formula	symmetry	measured	method	result
orthorhombic YFeO3	Pnma	band gap = 2.6 eV (n-type electrode)	HSE	calculated band gap 3.65 eV
BaIn2ZrSe6	P-1	-	r²SCAN	mean atomic volume 30.9 A^3/atom
Ag2SnTe3	C2/m	Ag2SnTe3 (phase not stated): band gap = 0.08 eV (electrical)	HSE	calculated band gap 0.00 eV
BaGa5Si3	Pm	-	r²SCAN	total magnetic moment per atom 0.00 μB/atom